DFT results

formula & system & theory & remark & C 1s CLS vs. the C site with 2 O and one C as bonded neighbors in gas-phase AcOH [eV] \\
\hline
SiO$_{2}$ (amorphous, 4.1 surface OH per nm²) & C atom (in a molecule with no bond to the surface; bonded to 2 O and C) of intact adsorbed acetic acid, adsorbed at an areal density of 0.69/nm² & PBEsol ΔSCF on r2SCAN+rVV10 geometries & not checked against measurements; one small patch, and a learned potential made the glass; the surface is metastable, as it has a lower form & -0.01 \\